Calculated properties

- LaYBi in P4/nmm, neutral La vacancy, 24-atom cell: r2SCAN average outward displacement of the defect's nearest neighbors 0.020 Å, largest host-atom relaxation distance 0.068 Å
- trigonal CaZn$_2$P$_2$ in #164, (10$\bar{1}$1) slab, 12.3 Å film: LDA calculated band gap 0.89 eV
- tetragonal ordered In$_{0.5}$Ga$_{0.5}$P in #115, P$_{\mathrm{In}}^{×}$ (site 1 of 2), 32-atom cell, from the pure elements: PBEsol (remark: doubtful: the cell, or its vacuum, may be too small for this result) formation energy E$_f$ 1.98 eV
- MoPt6Ni5 in Cmmm: PBEsol cell parameter a 3.798 Å, cell parameter along the b axis 11.37 Å, lattice constant c 7.320 Å
- tetragonal YSc$_2$Ir$_3$ in #123, (1 1 0) slab, 9.2 Å film: PBEsol (remark: doubtful) average DOS within approximately ±0.2 eV of the Fermi level 0.654 states/eV per atom
- fluorite-type PtSn$_2$, Fe$_{\mathrm{Pt}}$, 1 in 8: HSE06 (remark: doubtful) average DOS within approximately ±0.4 eV of the Fermi level 0.222 states/eV per atom
- monoclinic Ti$_3$SiO$_8$ in #6, vanadium on the Ti site (site 3 of 3), 1 in 6: WC (remark: doubtful) calculated largest energy gap near the Fermi level 2.207 eV
- monoclinic Mg$_3$YLu$_3$Co$_2$ in #6: optB88-vdW calculated band gap 0.00 eV